DFT results

r2SCAN+rVV10 gives a single Ru adatom at an A step (with a square microfacet), with Cu in every third site of its edge, of Ru(0001) (remark: this method missed its lab check on barriers; the slab's magnetism may be an artefact; the added element's arrangement is assumed) a hopping barrier along the step's foot of 1.337 eV, a barrier for descending the step by a hop, from its upper edge of 0.867 eV and a barrier for descending the step by exchange, from its upper edge of 0.425 eV.